Computed values

stannite Cu2ZnSiS4, Li-on-Zn substitution (LiZn), in the growth regime where the defect forms most readily; r²SCAN with HSE06 band edges; defect formation energy at the valence band maximum (q = 0) 0.78 eV; defect formation energy at the valence band maximum (q = -1) 0.93 eV
ScAlTeO6(0001) surface (P-31c, No. 163), outermost layer a half layer of Sc, subsurface 3 O; r²SCAN; surface energy σ 1.5 J m⁻²
Zn2GaO2N (Cmc21), O on N's site; r²SCAN with HSE06 band edges; (1+/0) thermodynamic transition level above the valence band edge 2.61 eV; (1+/0) thermodynamic transition level below the conduction band edge 0.03 eV
quartz (SiO2) (P3_221, No. 154), interstitial O paired with an As-on-Si substitution (O_i–As_Si); r²SCAN; metastable (1−/2−) thermodynamic transition level above the valence band edge 6.08 eV
Ca2MnVO6 (calcium manganese vanadium oxide) (P2_1/m, No. 11), (12-1) slab, outermost layer 2 O, subsurface O; r²SCAN+U; surface energy σ 0.9 J m⁻²
MnV2O6 (manganese vanadium oxide) (C2/c, No. 15), (010) slab, outermost layer 2 O, subsurface MnV2, from the bulk band edges; r²SCAN+U; valence band maximum below the vacuum level 7.4 eV
Ta3ZnN (tantalum zinc nitride) (Cmcm, No. 63), (001) slab, outermost layer Ta, subsurface N; r²SCAN; E_vac − EF 3.8 eV
Na14Cd2O9 (sodium cadmium oxide) (P-3, No. 147), Co-on-Cd substitution (CoCd), in the growth regime where the defect forms most readily; r²SCAN with HSE06 band edges; formation energy (EF = Eg/2) -0.34 eV